* Cu2S (P21, monoclinic): HSE06 hybrid DFT calculated smallest valence-to-conduction band separation at the same k-point 1.46 eV; vs measured: Cu2S (γ): smallest direct gap 1.7 eV (film, 300 K, transmission and reflection)
* AgIn(CO3)2 (P63/m): r2SCAN+rVV10 calculated smallest valence-to-conduction band separation at the same k-point 3.02 eV